Within WC, Cs2AuBiBr6 [P4/mmm] is found to have a bulk modulus K of 27 GPa.

Within GGA-PBEsol, ScTaH2 [No. 47] (+0.75% biaxial strain in the (001) plane) is found to have a DOS within ~0.2 eV of E_F of 0.393 states/eV per atom, an average electron speed at the Fermi level of 3.485 10⁵ m/s, a ΔE vs. the undeformed cell of 0.842 meV per atom and an average in-plane normal stress (+ tensile, − compressive) of 1.576 GPa.

YbC6 [No. 194] (-0.75% biaxial strain in the (0001) plane) was studied in PBE+D4, where its volume per atom equals 10.0 Å^3/atom.

Within GGA-PBEsol, BO2N [No. 25] (on the lattice of BC2N) is found to have a DOS within ~0.2 eV of E_F of 0.201 states/eV per atom and an average electron speed at the Fermi level of 3.056 10⁵ m/s.

Mn3PdN [P-4m2] (on the lattice of Mn3AgN) was studied in r²SCAN, where its calculated band gap E_g equals 0.00 eV.

Within GGA-PBE, ordered HgS0.25Se0.25Te0.5 [No. 156] is found to have an E_f of -0.13 eV atom⁻¹.

Within GGA-PBE, HfZr2VN4 [No. 99] (+2% biaxial strain in the (001) plane) is found to have a net magnetization of 0.23 μB per atom.

Within GGA-PBE, TbFe10Ge2 [No. 129] is found to have a volume per atom of 13.2 Å^3/atom.

Within GGA-PBE, Pr3RuNi [No. 176] is found to have a lattice parameter a of 7.796 angstrom and a c of 4.974 angstrom.

A two-dimensional crystal of ZrSe2 was studied in HSEsol, where its E_vac − E_VBM equals 6.05 eV.

Within vdW-DF-C09, CuBiSe2 [No. 156] (remark: doubtful: it includes the strain energy of another functional's geometry) is found to have an E_f of -0.01 eV atom⁻¹. As measured, CuBiSe2 (phase not stated) has a formation enthalpy of -105.9 kJ/mol (298 K, EMF).

ordered Rb0.5K0.5Au [No. 225] (at 2 GPa) was studied in MACE-MPA-0 (machine-learned potential) (remark: without LO-TO splitting), where its highest-frequency Γ mode without LO–TO splitting equals 116 cm⁻¹.